DFT results

ReMo2TiS8 in No. 156 by rev-vdW-DF2 (remark: doubtful) → DOS near EF (about ±0.4 eV) 0.303 states/eV per atom, spin polarization near the Fermi level 14.97 %
RuNbN2 in No. 174 by vdW-DF → DOS near EF (about ±0.4 eV) 0.627 states/eV per atom
ordered Hf0.5Zr0.5N in No. 12 by DFT (r2SCAN) → DOS near EF (about ±0.4 eV) 0.301 states/eV per atom
TaW2Mo2C5 in P3m1, P3m1 order with 7% unlike pairs by rSCAN → DOS near EF (about ±0.4 eV) 0.290 states/eV per atom
MnCsAs2Te7 in No. 5 by DFT (PBE) → DOS near EF (about ±0.4 eV) 0.427 states/eV per atom, spin polarization near the Fermi level -5.19 %, highest spin magnetic moment among all atomic sites 2.872 Bohr magnetons
mawbyite (H2PbFe2As2O10), -1% isotropic strain within the (100) plane by DFT (PBE) (remark: doubtful) → DOS near EF (about ±0.4 eV) 0.269 states/eV per atom
Ta2ZrC3 in No. 71 by DFT (PBEsol) → DOS near EF (about ±0.4 eV) 0.289 states/eV per atom
Ni8SiGe3 in P-6m2, at 4 GPa by DFT (PBE) → DOS near EF (about ±0.4 eV) 0.548 states/eV per atom